formula	space group	functional	result	observed
NaCaErF6	P3	r²SCAN	mass per unit volume 5.35 g/cm^3; energy above the lowest-energy combination of other phases -6 meV per atom	-
cubic BaPtAl	P2₁3	r²SCAN	mass per unit volume 7.29 g/cm^3; energy above the lowest-energy combination of other phases -38 meV per atom; cohesive energy Ec 4.69 eV per atom; N(EF) 0.61 per eV per atom	-
LaBiCl6	P-6	r²SCAN+rVV10	mass per unit volume 4.54 g/cm^3; energy above the lowest-energy combination of other phases 9 meV per atom; cohesive energy Ec 3.87 eV per atom	-
Pt7AuO16	P-1	r²SCAN	mass per unit volume 11.59 g/cm^3; energy above the lowest-energy combination of other phases 43 meV per atom; cohesive energy Ec 4.18 eV per atom	-
LaOsSi	P4/nmm	r²SCAN	mass per unit volume 9.11 g/cm^3; energy above the lowest-energy combination of other phases -46 meV per atom; cohesive energy Ec 6.25 eV per atom; N(EF) 0.72 per eV per atom	-
LaCu2	P6/mmm	r²SCAN	mass per unit volume 7.13 g/cm^3; energy above the lowest-energy combination of other phases -32 meV per atom; cohesive energy Ec 4.10 eV per atom; N(EF) 0.58 per eV per atom	-
monoclinic K₂ZrO₃	C2/m	r²SCAN+rVV10	mass per unit volume 3.95 g/cm^3; energy above the lowest-energy combination of other phases 6 meV per atom; cohesive energy Ec 5.47 eV per atom	K2ZrO3 (Pnma): density = 3.3 g/cm³ (single crystal, X-ray density, X-ray diffraction)
TlCdBr3	Pnma	r²SCAN+rVV10	mass per unit volume 6.28 g/cm^3; energy above the lowest-energy combination of other phases -16 meV per atom; cohesive energy Ec 2.66 eV per atom	-
trigonal LiSiS	P3̄m1	r²SCAN	mass per unit volume 1.99 g/cm^3; energy above the lowest-energy combination of other phases 101 meV per atom; cohesive energy Ec 3.97 eV per atom	-
witherite (BaCO₃)	-	r²SCAN	mass per unit volume 4.29 g/cm^3; energy above the lowest-energy combination of other phases -391 meV per atom; cohesive energy Ec 6.09 eV per atom	density = 4.3 g/cm³ (288 K)
tetragonal CeFe₂Si₂	I4/mmm	r²SCAN	mass per unit volume 6.22 g/cm^3; cohesive energy Ec 5.04 eV per atom; N(EF) 0.53 per eV per atom	-
orthorhombic BaPtZn	Pnma	r²SCAN+rVV10	mass per unit volume 9.38 g/cm^3; energy above the lowest-energy combination of other phases 38 meV per atom; cohesive energy Ec 4.01 eV per atom; N(EF) 0.29 per eV per atom	-
tetragonal Ta₃Be₂	P4/mbm	r²SCAN	mass per unit volume 13.24 g/cm^3; energy above the lowest-energy combination of other phases -4 meV per atom; cohesive energy Ec 6.50 eV per atom; N(EF) 0.69 per eV per atom	density = 13.27 g/cm³ (X-ray density)
orthorhombic VCr₂C₂	Cmcm	r²SCAN	mass per unit volume 6.18 g/cm^3; energy above the lowest-energy combination of other phases 78 meV per atom; N(EF) 0.60 per eV per atom	-
tetragonal GaPaTe	I4/mmm	PBEsol	mass per unit volume 9.87 g/cm^3; N(EF) 0.85 per eV per atom	-
tetragonal Th₂TcCuSb₄	P4̄m2	PBEsol	mass per unit volume 9.85 g/cm^3; N(EF) 0.90 per eV per atom	-
Rb3Mg(PH2)2(PO4)	P-1	r²SCAN	mass per unit volume 2.45 g/cm^3; energy above the lowest-energy combination of other phases 14 meV per atom; cohesive energy Ec 3.77 eV per atom	-
cubic ScV₂Al₂₀	Fd3̄m	BEEF-vdW	mass per unit volume 3.05 g/cm^3; N(EF) 0.36 per eV per atom	-
hexagonal Nb₂HSe₄	P6̄m2	r²SCAN	mass per unit volume 5.85 g/cm^3; energy above the lowest-energy combination of other phases -62 meV per atom; cohesive energy Ec 4.54 eV per atom; N(EF) 0.14 per eV per atom	-
tetragonal KIr₂P₂	I4/mmm	r²SCAN+rVV10	mass per unit volume 8.14 g/cm^3; energy above the lowest-energy combination of other phases -86 meV per atom; cohesive energy Ec 5.35 eV per atom; N(EF) 0.22 per eV per atom	-
BaNi	P63/mmc	PBE	mass per unit volume 5.86 g/cm^3; energy above the lowest-energy combination of other phases 13 meV per atom; cohesive energy Ec 3.31 eV per atom; N(EF) 0.59 per eV per atom	-
monoclinic NaScMo₂O₈	C2/c	r²SCAN	mass per unit volume 3.43 g/cm^3; energy above the lowest-energy combination of other phases 3 meV per atom; cohesive energy Ec 5.80 eV per atom	-
post-perovskite NaMgF₃	-	r²SCAN	mass per unit volume 3.18 g/cm^3; energy above the lowest-energy combination of other phases 28 meV per atom; cohesive energy Ec 4.57 eV per atom	NaMgF3 (orthorhombic perovskite, Pnma): density = 3.058 g/cm³ (298 K)
orthorhombic CsBaRh₄Ge₄	Cmmm	r²SCAN	mass per unit volume 7.10 g/cm^3; energy above the lowest-energy combination of other phases 34 meV per atom; cohesive energy Ec 4.63 eV per atom; N(EF) 0.28 per eV per atom	-
hexagonal ordered Ni₃SnGe₀.₅Si₀.₅	P6̄m2	r²SCAN	mass per unit volume 8.44 g/cm^3; cohesive energy Ec 4.60 eV per atom; N(EF) 0.467 per eV per atom	-
K2La6Te7	Fm-3m	r²SCAN+rVV10	mass per unit volume 5.49 g/cm^3; energy above the lowest-energy combination of other phases 160 meV per atom; cohesive energy Ec 4.54 eV per atom; N(EF) 0.55 per eV per atom	-
delafossite CuGaO2	R-3m	r²SCAN	mass per unit volume 6.30 g/cm^3; energy above the lowest-energy combination of other phases -12 meV per atom; cohesive energy Ec 4.61 eV per atom	density = 6.034 g/cm³ (X-ray)
trigonal CsAlSiO₄	P31c	r²SCAN	mass per unit volume 3.69 g/cm^3; energy above the lowest-energy combination of other phases 23 meV per atom; cohesive energy Ec 5.90 eV per atom	-
orthorhombic Ca₄AsCl₅	Cmmm	r²SCAN+rVV10	mass per unit volume 2.52 g/cm^3; cohesive energy Ec 4.30 eV per atom	-
BaRh2GeSi	I4mm	r²SCAN	mass per unit volume 7.02 g/cm^3; energy above the lowest-energy combination of other phases 6 meV per atom; cohesive energy Ec 5.18 eV per atom; N(EF) 0.22 per eV per atom	-
trigonal Ru₃SiP	P3m1	r²SCAN	mass per unit volume 8.69 g/cm^3; cohesive energy Ec 5.81 eV per atom; N(EF) 0.837 per eV per atom	-
trigonal NiSi₃As	P3̄m1	r²SCAN	mass per unit volume 4.03 g/cm^3; energy above the lowest-energy combination of other phases 54 meV per atom; cohesive energy Ec 4.51 eV per atom; N(EF) 0.20 per eV per atom	-